vdW-DF2 predicts that Si(OEt)4 adsorbed on bare Pd(111) (coverage 0.95 per nm², intact) (remark: the same calculation in r2SCAN+rVV10 missed its lab check) has an Ead (negative values indicate attraction to the surface) of -1.06 eV.

RPBE//rev-vdW-DF2 gives Al(CH3)2Cl adsorbed on Al-terminated γ-TiAl(110) precovered with 6.6 I per nm² (1.37 nm² cell) (remark: the same calculation in rev-vdW-DF2 missed its lab check on clean surfaces; the surface itself rearranges; the layer rearranges into a higher form than its reference, and a lower one may exist; an adsorbed state may be short-lived; may include a further rebuilding of the surface) an adsorption energy, with more negative values meaning stronger binding of 0.16 eV.

rev-vdW-DF2 gives SiCl4 adsorbed on Si-terminated NiSi2(111) precovered with 5.2 CH2CHCH2 per nm² (1.15 nm² cell) (remark: this method missed its lab check on clean surfaces; the surface itself rearranges; the layer has a lower arrangement that the search missed; the search may have missed a lower arrangement of the layer) an adsorption energy, with more negative values meaning stronger binding of -0.46 eV and an adsorption energy relative to that on the clean surface (positive = destabilized) of -0.06 eV.

RPBE-D3//r²SCAN+rVV10 gives acetic acid adsorbed on bare amorphous HfO2 (coverage 0.84 per nm², intact) (remark: not checked against measurements; one small patch, and a learned potential made the glass; at best metastable, as a reacted form is lower in r2SCAN+rVV10) an Ead (negative values indicate attraction to the surface) of -1.46 eV.

RPBE-D3//r²SCAN+rVV10 predicts that acetic acid adsorbed on GaAs(110), with one OH on each top Ga and one H on each top As (coverage 0.74 per nm², intact) (remark: not checked against measurements; the surface is metastable, as it has a lower form) has an Ead (negative values indicate attraction to the surface) of -0.83 eV.

optB88-vdW//rev-vdW-DF2 predicts that HCOOH adsorbed on Mo(321) precovered with 1.2 PhEt per nm² (1.67 nm² cell, PhEt: ethylbenzene) (remark: the same calculation in rev-vdW-DF2 missed its lab check on clean surfaces) has an adsorption energy, with more negative values meaning stronger binding of -1.85 eV.

r²SCAN+rVV10//rev-vdW-DF2 predicts that Ir(MeCp)(chd) adsorbed on Ir(211) precovered with 5.5 H per nm² (1.82 nm² cell, chd: 1,3-cyclohexadiene) (remark: the same calculation in rev-vdW-DF2 missed its lab check on clean surfaces; an adsorbate's ring lies on the surface, and has nearly left its metal) has an adsorption energy, with more negative values meaning stronger binding of -4.19 eV.

r²SCAN+rVV10 gives MeOH adsorbed on bare WC(0001), ending in W (coverage 1.14 per nm², intact) (remark: this method missed its lab check) an Ead (negative values indicate attraction to the surface) of -1.01 eV.

RPBE-D3//r²SCAN+rVV10 predicts that C2H4 on suspended monolayer hexagonal BN (coverage 0.74 per nm², intact) (remark: not checked against measurements) has an Ead (negative values indicate attraction to the surface) of -0.18 eV.

r²SCAN+rVV10//rev-vdW-DF2 predicts that CH3CCH/Rh(100) (remark: the same calculation in rev-vdW-DF2 missed its lab check) has an adsorption energy, with more negative values meaning stronger binding of -3.62 eV and a formation energy referenced to gas-phase CH4 and H2 of 1.69 eV.

RPBE//rev-vdW-DF2 predicts that Mo(N(CH3)2)4 adsorbed on Si-terminated tetragonal MoSi2(112) (remark: the same calculation in rev-vdW-DF2 missed its lab check; some starts fell apart, so it may be short-lived) has an adsorption energy, with more negative values meaning stronger binding of -0.29 eV.

rev-vdW-DF2 predicts that CH3CH(CH3)OH adsorbed on Ru(0001) with a precoverage of 2.9 CH2CHCH2 nm⁻² (1.02 nm² cell) (remark: this method missed its lab check on clean surfaces) has an adsorption energy, with more negative values meaning stronger binding of -0.68 eV.

RPBE//rev-vdW-DF2 predicts that AlHF2 adsorbed on RuAl(110) exposing both Al and Ru atoms (remark: the same calculation in rev-vdW-DF2 missed its lab check) has an adsorption energy, with more negative values meaning stronger binding of -2.09 eV and a formation energy, ΔE_form, using solid Al, HF gas and H2 gas as references of -4.17 eV.

rev-vdW-DF2 gives SiH3CH3 on the Si-terminated IrSi(011) surface (axes b < a < c) with a precoverage of 8.9 Cl per nm² (1.57 nm² cell) (remark: this method missed its lab check on clean surfaces) an adsorption energy, with more negative values meaning stronger binding of -0.26 eV.

RPBE-D3//r²SCAN+rVV10 predicts that BCl3 on OH/H-terminated GaN(10-10), one OH per top Ga and one H per top N (coverage 1.01 per nm², intact) (remark: not checked against measurements; at best metastable, as a reacted form is lower in r2SCAN+rVV10; a bond of the surface opens) has an Ead (negative values indicate attraction to the surface) of -1.35 eV.

r²SCAN+rVV10 predicts that hexafluorobutadiene adsorbed on fluorinated anatase TiO2(101), with 5.2 terminal F and 5.2 bridging F per nm² (coverage 0.86 per nm², intact) (remark: not checked against measurements; the gap nearly closes, so it's sensitive to the cell and method) has an Ead (negative values indicate attraction to the surface) of -0.45 eV.

r²SCAN+rVV10//rev-vdW-DF2 gives MoO2Br2 on Si-terminated Mo3Si(110) with 16.3 O atoms per nm² preadsorbed (1.35 nm² cell) (remark: the same calculation in rev-vdW-DF2 missed its lab check on clean surfaces; the surface itself rearranges; the layer rearranges into a lower form than its reference; it may split as it lands; the layer has a lower arrangement that the search missed; the search may have missed a lower arrangement of the layer; may include a further rebuilding of the surface) an adsorption energy, with more negative values meaning stronger binding of -3.35 eV.

HSE06-D3//r²SCAN+rVV10 gives aniline adsorbed on AlN(0001), with OH on three in four of the top Al atoms and H2O on the rest (coverage 1.00 per nm², intact) (remark: not checked against measurements; the slab has an unscreened polarization field; the surface is metastable, as it has a lower form) an Ead (negative values indicate attraction to the surface) of -0.73 eV.

rev-vdW-DF2//r²SCAN+rVV10 predicts that N on the clean (001) surface of monoclinic WO3 (coverage 0.92 per nm²) (remark: not checked against measurements; at best metastable, as a reacted form is lower in r2SCAN+rVV10) has an Ead (negative values indicate attraction to the surface) of -2.17 eV and an adsorption energy using one-half the total energy of free N2 as the zero of 2.99 eV.

optB88-vdW//rev-vdW-DF2 predicts that SiFI3 adsorbed on a Si-terminated ZrSi2(021) slab (axes c < a < b) (remark: the same calculation in rev-vdW-DF2 missed its lab check; some starts fell apart, so it may be short-lived) has an adsorption energy, with more negative values meaning stronger binding of -0.92 eV and a formation energy with HF(g), SiH4(g), HI(g) and H2(g) as reference species of -4.19 eV.